Within PBE+D3(BJ), HfPtSSe3 in P3m1, No. 156 is found to have a density of 8.088 g/cm³, a mean distance to the nearest neighbour of 2.548 Å, a lattice constant a of 3.690 Å, a lattice constant c of 11.19 Å and a mean distance from the Hf site to its 6 nearest neighbours of 2.610 Å.